* Hf2ZrVN4 (space group R3m, rhombohedral), Ti incorporated on the Hf sublattice (site 2 of 2), substituted fraction x = 1/8: r²SCAN (remark: doubtful: the cells may differ in a second way, such as a distortion that only some of them made, so their differences needn't come from the stated change) electronic density of states near the Fermi level (within about 0.4 eV) 0.366 states/eV per atom
* Mn3Al9Ga (space group C2/m, monoclinic), intermediate pair configuration: r²SCAN electronic density of states near the Fermi level (within about 0.4 eV) 0.392 states/eV per atom, degree of spin polarisation around EF -13.90 %, total magnetic moment per cell 10.71 μ_B, highest spin magnetic moment among all atomic sites 2.120 μ_B, binding energy Eb of the defect pair (negative for attraction) -0.001 eV
* ZrTiSe3Te (space group Pm): r²SCAN+SOC electronic density of states near the Fermi level (within about 0.4 eV) 0.305 states/eV per atom
* LaYAgCu (space group P4mm), Fe substituting for Cu, 1 in 8: GGA-PBEsol electronic density of states near the Fermi level (within about 0.4 eV) 0.885 states/eV per atom
* A15 Mo3Ir, Hf incorporated on the Mo sublattice, substituted fraction x = 1/24: GGA-PBEsol electronic density of states near the Fermi level (within about 0.4 eV) 1.071 states/eV per atom
* NbMo3S6Se2 (space group Pm, monoclinic): mBEEF electronic density of states near the Fermi level (within about 0.4 eV) 0.308 states/eV per atom
* LaAuAl3Ga3 (space group P4mm, tetragonal): r²SCAN electronic density of states near the Fermi level (within about 0.4 eV) 0.243 states/eV per atom, mixing enthalpy with respect to P4/mmm LaAuGa6 and P4/mmm LaAuAl6 -31.32 meV atom⁻¹
* Fe3Pd2 (space group P4/mmm, tetragonal): SCAN electronic density of states near the Fermi level (within about 0.4 eV) 0.639 states/eV per atom, degree of spin polarisation around EF -62.90 %, highest spin magnetic moment among all atomic sites 3.249 μ_B